gas-phase protolysis Co(EtCp)2 + HCOOH → Co(EtCp)(HCOO) + EtCpH, EtCpH: 1-ethylcyclopentadiene
functional: PBE0-D3(BJ)//ωB97X-D3(BJ)
remark: the same calculation in ωB97M-V missed its lab check on transition metals' reaction enthalpies; a ground state's spin is unsure
reaction enthalpy at 298 K: 19.5 kJ/mol

gas-phase reaction In(CH<sub>3</sub>)<sub>2</sub>Cl + HCl → In(CH<sub>3</sub>)Cl<sub>2</sub> + CH<sub>4</sub>
functional: r²SCAN-D4//ωB97X-D3(BJ)
reaction enthalpy at 298 K: -135.0 kJ/mol

gas-phase reaction BF(CH<sub>3</sub>)<sub>2</sub> + HF → BF<sub>2</sub>CH<sub>3</sub> + CH<sub>4</sub>
functional: PW6B95-D3(BJ)//ωB97X-D3(BJ)
reaction enthalpy at 298 K: -155.7 kJ/mol

MoF<sub>4</sub> + SiCl<sub>3</sub>F abstraction channel of the gas-phase MoF<sub>5</sub> + SiCl<sub>3</sub> reaction
functional: CCSD(T)//ωB97X-D3(BJ)
remark: the same calculation in ωB97M-V missed its lab check on transition metals' reaction enthalpies
reaction enthalpy at 298 K: -261.7 kJ/mol

gas-phase reaction Mo(CO)5 + SiH3NHSiH3 → MoH(N(SiH3)2)(CO)5, second reactant: a molecular model of an imide bridge; surface modeled: silicon nitride
functional: PW6B95-D3(BJ)//ωB97X-D3(BJ)
remark: not checked against measurements; the path may end in a higher isomer of the product
reaction enthalpy at 298 K: 30.1 kJ/mol

reaction of Ta(N(CH<sub>3</sub>)<sub>2</sub>)5 with Al(CH<sub>3</sub>)<sub>3</sub> in the gas phase to give Ta(N(CH<sub>3</sub>)<sub>2</sub>)4(CH<sub>3</sub>) and Al(N(CH<sub>3</sub>)<sub>2</sub>)(CH<sub>3</sub>)<sub>2</sub>
functional: PBE0-D3(BJ)//ωB97X-D3(BJ)
remark: not checked against measurements
reaction enthalpy at 298 K: -5.7 kJ/mol

gas-phase reaction TaH<sub>3</sub>(CH<sub>3</sub>O)<sub>2</sub> + H<sub>2</sub> → TaH<sub>4</sub>(CH<sub>3</sub>O) + CH<sub>3</sub>OH
functional: ωB97M-V//ωB97X-D3(BJ)
remark: this method missed its lab check on transition metals' reaction enthalpies
reaction enthalpy at 298 K: 200.0 kJ/mol
Gibbs energy of reaction at 100 °C and 1 bar: 183.5 kJ/mol
Gibbs energy of reaction at 200 °C and 1 bar: 178.4 kJ/mol
Gibbs energy of reaction at 300 °C and 1 bar: 173.3 kJ/mol
Gibbs energy of reaction at 400 °C and 1 bar: 168.3 kJ/mol

gas-phase reaction BBr<sub>2</sub>I + HI → BBrI<sub>2</sub> + HBr
functional: ωB97M-V//ωB97X-D3(BJ)
reaction enthalpy at 298 K: 16.8 kJ/mol
Gibbs energy of reaction at 100 °C and 1 bar: 16.9 kJ/mol
Gibbs energy of reaction at 200 °C and 1 bar: 17.1 kJ/mol
Gibbs energy of reaction at 300 °C and 1 bar: 17.2 kJ/mol
Gibbs energy of reaction at 400 °C and 1 bar: 17.4 kJ/mol